DFT results

## Ni2Y2Te in P-6m2, No. 187, +1% biaxial strain in the (0001) plane
r²SCAN results
lowest optical phonon at the zone centre (negative if imaginary): 80.57 cm⁻¹

## Cd2Mg2Cs4As3P in Fmm2, No. 42
GGA-PBEsol results
volume: 29.8 Å³ per atom

## orthorhombic gallium(III) selenide
B3PW91 results
computed smallest direct gap: 2.007 eV
measured: Ga2Se3 (α, sphalerite, F-43m): smallest direct gap 2.1 eV

## NbVB4 in Pmmm, 1 + 1 superlattice
GGA-PBEsol results
formation energy: -0.76 eV per atom